DFT results

At the r²SCAN level, a Zn atom (bonded to 4 O; 3.94 Å from the defect) at an O vacancy holding one H (charge -1; as H on metal; the missing O was bonded to 2 In and 1 Ga; nearest metals Ga at 1.5 Å, In at 1.8 Å, In at 2.3 Å, Zn at 3.1 Å and Zn at 3.2 Å) in amorphous InGaZnO4 (cooled at 3 K/ps) (remark: not checked against measurements; a learned potential made the glass; it may ionize in a larger cell; metals trap two of the electrons, and in HSE06 such forms are almost never as stable as charge +1; without the cell's charged background, about 0.2 eV higher per unit of positive charge; with the core hole its sign may differ) shows an initial-state Zn 1s binding-energy shift (relative to its element's mean in the defect-free film) of 0.42 eV and an initial-state Zn 1s binding-energy shift (relative to the same atom without the defect) of -0.04 eV.